{"formula": "Y8CuTe4Se3", "sg": "#166", "case": "neutral Te vacancy (V_Te) (site 2 of 2), vs. pure elements, 32 atoms/cell", "xc": "MACE-MPA-0 (machine-learned potential)", "energy of formation [eV]": 3.56}
{"formula": "Nb3Mo3PtAl", "sg": "R3", "case": "neutral Pt vacancy, 32-atom cell, from the pure elements", "xc": "OFR2", "remark": "doubtful: it includes the strain energy of another functional's geometry", "energy of formation [eV]": 4.33}
{"formula": "Sc5Pt4Ga", "sg": "#123", "case": "neutral Sc-on-Pt antisite (Sc_Pt) (site 2 of 2), vs. pure elements, 40 atoms/cell", "xc": "PBEsol", "energy of formation [eV]": 2.46}
{"formula": "Sc7As2Te2", "sg": "#44", "case": "neutral Sc vacancy (V_Sc) (5-fold site), vs. pure elements, 33 atoms/cell", "xc": "LDA", "remark": "doubtful: it includes the strain energy of another functional's geometry", "energy of formation [eV]": 1.74}
{"formula": "AgCuF6", "sg": "P312", "case": "neutral F vacancy, 24-atom cell, from the pure elements", "xc": "SevenNet-0 (machine-learned potential)", "energy of formation [eV]": 0.70}
{"formula": "Co8Cu", "sg": "#139", "case": "neutral Co vacancy (V_Co) (next to 10 Co and 2 Cu), Cu-rich case, periodic cell with 27 atoms", "xc": "PBEsol", "energy of formation [eV]": 1.96}
{"formula": "NaIrS2", "sg": "R-3m", "case": "neutral Na vacancy, 28-atom cell, from the pure elements", "xc": "rev-vdW-DF2", "remark": "doubtful: it includes the strain energy of another functional's geometry", "energy of formation [eV]": 1.81}
{"formula": "Hf2TaAlC3", "sg": "R3m", "case": "neutral Al vacancy, 28-atom cell, from the pure elements", "xc": "r2SCAN", "energy of formation [eV]": 3.93}
{"formula": "TaRu3Si2", "sg": "#123", "case": "neutral Ta-on-Ru antisite (Ta_Ru) (14-fold site), vs. pure elements, 24 atoms/cell", "xc": "PBEsol", "energy of formation [eV]": 1.71}
{"formula": "Rb2CdCl2Br2", "sg": "#139", "case": "neutral Br vacancy (V_Br), vs. pure elements, 35 atoms/cell", "xc": "PBEsol", "energy of formation [eV]": 2.84}
{"formula": "ordered YPt2Ge0.5Si1.5", "sg": "#115", "case": "neutral Si vacancy (V_Si) (4-fold site), vs. pure elements, 30 atoms/cell", "xc": "SCAN+rVV10", "remark": "doubtful: it includes the strain energy of another functional's geometry", "energy of formation [eV]": 1.53}
{"formula": "La2Rh3Ge", "sg": "#166", "case": "neutral Ge vacancy (V_Ge), vs. pure elements, 24 atoms/cell", "xc": "SevenNet-l3i5 (machine-learned potential)", "energy of formation [eV]": 2.78}
{"formula": "SnCl2", "sg": "C2/m", "case": "neutral Cl vacancy (site 2 of 3), 27-atom cell, Cl-rich", "xc": "r²SCAN+rVV10", "energy of formation [eV]": 3.03}
{"formula": "C15 YbFe2", "case": "neutral Fe-on-Yb antisite (Fe_Yb), Yb-rich case, periodic cell with 24 atoms", "xc": "r2SCAN", "remark": "doubtful: it includes the strain energy of another functional's geometry", "energy of formation [eV]": -0.81}
{"formula": "NaCaYF6", "sg": "#143", "case": "neutral interstitial F (F_i), vs. pure elements, 27 atoms/cell", "xc": "r2SCAN", "remark": "doubtful: it includes the strain energy of another functional's geometry", "energy of formation [eV]": 0.84}
{"formula": "CoPbO6At", "sg": "#149", "case": "neutral H in an interstitial position (H_i), vs. pure elements, 27 atoms/cell", "xc": "r²SCAN+rVV10", "energy of formation [eV]": 2.34}